Calculated properties

We ran r²SCAN+rVV10 on Cu$_3$Te$_4$ (space group P$\bar{3}$m1) and found that its density is 6.77 g/cm³, its cohesive energy is 3.15 eV/atom and its states at Fermi level is 0.45 per eV per atom.